Ca-doped Pbcn HfO₂ with 3.12% of the cation sites substituted, charge-compensating vacancies on 1.56% of the O sites and additional uncompensated vacancies on 3.12% of the O sites, zero stress, one Hf₃₁CaO₆₁ special quasirandom structure (SQS) by r²SCAN+rVV10 (remark: not checked against measurements) => energy above the polar orthorhombic phase (Pca2_1) 102.6 meV per formula unit
monoclinic P21/c Hf₀.₇₅Zr₀.₂₅O₂ with 12.5% cation-site Gd doping and 3.12% of O sites vacant for charge compensation, zero stress, one Hf₂₁Zr₇Gd₄O₆₂ special quasirandom structure (SQS) by r2SCAN (remark: not checked against measurements) => energy above the polar orthorhombic phase (Pca2_1) -28.4 meV per formula unit
tetragonal (P42/nmc) ZrO₂ co-doped with La on 6.25% and Sc on 6.25% of the cation sites, with compensating vacancies on 3.12% of the O sites, zero stress, one Zr₂₈La₂Sc₂O₆₂ special quasirandom structure (SQS) by HSE06 on r²SCAN+rVV10 geometries (remark: the same calculation in r2SCAN+rVV10 missed its lab check; a more distorted form of the stress-free polar phase is lower; the tetragonal cell is distorted, and is tetragonal only on average) => energy above the polar orthorhombic phase (Pca2_1) -18.9 meV per formula unit
yttrium and hydrogen co-doped monoclinic ZrO₂ (P21/c) with cation-site and anion-site dopant fractions of 3.12% and 1.56% respectively, zero stress, one Zr₃₁YO₆₃H special quasirandom structure (SQS) by LDA (remark: not checked against measurements) => energy above the polar orthorhombic phase (Pca2_1) -36.3 meV per formula unit
tetragonal Hf₀.₂₅Zr₀.₇₅O₂:Ge (P42/nmc, Ge at 3.12% of cations), zero stress, one Zr₂₄Hf₇GeO₆₄ special quasirandom structure (SQS) by HSE06 on r²SCAN+rVV10 geometries (remark: the same calculation in r2SCAN+rVV10 missed its lab check) => energy above the polar orthorhombic phase (Pca2_1) 12.4 meV per formula unit
antipolar orthorhombic (Pbca) Hf0.75Zr0.25O2 with Sr on 6.25% of the cation sites and compensating vacancies on 3.12% of the O sites, stress-free, one quasi-random Hf23Zr7Sr2O62 cell by r2SCAN (remark: not checked against measurements) => energy above the polar orthorhombic phase (Pca2_1) -24.5 meV per formula unit
P21/c monoclinic phase of Hf₀.₅Zr₀.₅O₂ with Si dopants on 6.25% of cation sites and Ce co-dopants on 6.25%, zero stress, one Hf₁₄Zr₁₄Si₂Ce₂O₆₄ special quasirandom structure (SQS) by PBEsol (remark: not checked against measurements; the monoclinic phase is strongly distorted) => energy above the polar orthorhombic phase (Pca2_1) -44.9 meV per formula unit
(Sc, P):Hf₀.₅Zr₀.₅O₂, antipolar orthorhombic Pbca, Sc/(all cations) = 9.38%, P/(all cations) = 9.38%, zero stress, one Hf₁₃Zr₁₃Sc₃P₃O₆₄ special quasirandom structure (SQS) by r2SCAN (remark: not checked against measurements) => energy above the polar orthorhombic phase (Pca2_1) 54.9 meV per formula unit
Mg-Ta co-doped Pbcn Hf₀.₅Zr₀.₅O₂ (3.12 cat.% Mg, 6.25 cat.% Ta), zero stress, one Zr₁₅Hf₁₄Ta₂MgO₆₄ special quasirandom structure (SQS) by PBEsol (remark: not checked against measurements) => energy above the polar orthorhombic phase (Pca2_1) 70.0 meV per formula unit